First-principles data

r²SCAN predicts that orthorhombic AlSi2C2N (Pmn2_1, No. 31) has an energy of formation of -0.7 eV/atom.

r²SCAN gives the (113) surface of tetragonal Ir2GaGe2 (P-4c2, No. 116) a surface energy of 0.8 J/m2.

r²SCAN+rVV10 gives the (103) surface of Cs3K3Ba4Ta2O12 (F222) a semilocal electron affinity of -0.06 eV and a semilocal ionisation energy of 2.55 eV.

r²SCAN gives NbB (Pnma) a net moment of 0.0 μB/atom.

r²SCAN predicts that the (211) surface of tetragonal TiVSb4 (P4/mcc, No. 124) has a surface energy of 0.7 J/m2.

r²SCAN gives the (10-11) surface of trigonal Ir3Si2 (P-3m1, No. 164) (slab: large) an adsorption energy of H2O by r2SCAN of -0.57 eV, an adsorption energy of NH3 by r2SCAN of -1.10 eV and an adsorption energy of H2O less that of NH3 by r2SCAN of 0.53 eV.

r²SCAN gives Ag3Mg2AsO6 (P63/mcm) a bulk modulus of 131 GPa.

RPBE gives the (0001) surface of LaIrIn (P63/mmc) an adsorption energy of C by RPBE of 2.55 eV.

r²SCAN predicts that Ga2Ti5N3 (R-3m) has a density of 5.72 g/cm³, an energy above competing phases of 13 meV/atom, a cohesive energy of 5.79 eV/atom and a states at Fermi level of 0.56 per eV per atom.

GGA-PBEsol gives the (101) surface of delta′-Ti2N (I41/amd) a work function of 2.9 eV.

r²SCAN+rVV10 predicts that the (001) surface of monoclinic TlW2O6F (C2, No. 5) has a surface energy of 0.2 J/m2.

r²SCAN predicts that tetragonal Ca4LaIr2ICl (I4/mcm, No. 140) has a net moment of 0.0 μB/atom.

r²SCAN+rVV10 predicts that orthorhombic K2PtTe2 (Immm, No. 71) has an energy of formation of -0.9 eV/atom.

HSE gives cubic ThTaN3 (Pm-3m, No. 221) a computed least direct gap of 0.90 eV and a computed band gap with spin-orbit coupling of 0.60 eV.

r²SCAN predicts that orthorhombic AgScS2 (Pnma, No. 62) has a density of 4.51 g/cm³, an energy above competing phases of 16 meV/atom and a cohesive energy of 4.61 eV/atom.

r²SCAN+rVV10 gives the (100) surface of orthorhombic Hg3CdSe4 (Pmn2_1, No. 31) a surface energy of 0.3 J/m2.

r²SCAN gives Li2MgNi3O8 (P63mc) a density of 4.42 g/cm³, an energy above competing phases of 54 meV/atom and a cohesive energy of 4.50 eV/atom.

r²SCAN predicts that hexagonal LaIr4Hg (P6_3mc, No. 186) (non-spin-polarized) has a volume of 18 Å³/atom.

r²SCAN predicts that monoclinic AuGeTeO6 (C2, No. 5) has a largest atomic moment of 0.49 μB, a magnetisation of 0.00 T and a lead of parallel spins over the best other order of -61.8 meV per magnetic atom.

the RPA on parting layers (on PBEsol's orbitals, with r²SCAN+rVV10's spacing and relaxation) predicts that VO(SeO3)F (P21) has an exfoliation energy by the RPA of 24.9 meV/Å².

r²SCAN predicts that tetragonal Mn2Fe2BAs2 (I4/m, No. 87) has an energy of formation of -0.2 eV/atom.

GGA-PBEsol predicts that the (10-10) surface of hexagonal Ti3WC4 (P6_3/mmc, No. 194) has a work function of 4.1 eV.

r²SCAN gives orthorhombic Ca2OSe (Pmmm, No. 47) a shear modulus of 40 GPa and a Young's modulus of 101 GPa.

r²SCAN gives Sr3LaAs2Te (C2) a computed least direct gap of 0.39 eV.

r²SCAN gives the (11-2) surface of Ti3Al7 (C2/m) a surface energy of 1.5 J/m2.

r²SCAN gives Mg2CrN3 (P-1) a shear modulus of 102 GPa and a Young's modulus of 249 GPa.

r²SCAN predicts that Ti2HgN (P-3m1) has an energy of formation of -1.1 eV/atom.

r²SCAN+rVV10 predicts that tetragonal Hg2GeTe4 (I-4, No. 82) has a net moment of 0.0 μB/atom.

r²SCAN predicts that cubic Mg16Pt9 (F-43m, No. 216) has a density of 8.12 g/cm³, an energy above competing phases of 56 meV/atom, a cohesive energy of 3.86 eV/atom and a states at Fermi level of 0.30 per eV per atom.

r²SCAN predicts that Mg2S2Cl3 (C2) has an energy of formation of -1.5 eV/atom.

r²SCAN+rVV10 gives the (011) surface of orthorhombic CaMgSnS4 (Pmc2_1, No. 26) (remark: may be polar) a surface energy of 0.8 J/m2.

r²SCAN predicts that orthorhombic CsPd2As2 (Cmcm, No. 63) has a net moment of 0.0 μB/atom.